1. Ba7SrGe8O24 in P1: HSE06 E_form -2.36 eV per atom
2. MnGa4 in Im-3m, No. 229: r2SCAN+rVV10 volume per atom 17.1 Å3/atom
3. Ca24Hf3IrO32 in Pm-3m, No. 221: r2SCAN E_form -3.20 eV per atom
4. Sc2MoO6 in P4_2/mnm, No. 136: derived from HSE06, and from the study of self-trapping (r2SCAN, with the carrier's self-interaction removed), with any spin-orbit correction theoretical band gap (including any spin-orbit correction) minus the self-trapped electron level depth 1.86 eV
5. Ag26HgF27 in Fm-3m, No. 225, (100) face: r2SCAN workfunction 4.87 eV
6. Tl24Zn7GeCl40 in I-4m2: HSEsol theoretical electronic band gap Eg with SOC included 3.20 eV, mass per unit volume 5.73 g cm⁻³, energy relative to competing phases 11 meV per atom
7. ErAgPb in P-62m, No. 189, (11-20) face: r2SCAN surface energy per unit area 1.02 J m-2
8. La2Au in Pnma, No. 62: r2SCAN mass per unit volume 8.58 g cm⁻³, energy relative to competing phases -5 meV per atom, cohesive energy per atom 4.38 eV per atom, Fermi-level density of states 0.90 per eV per atom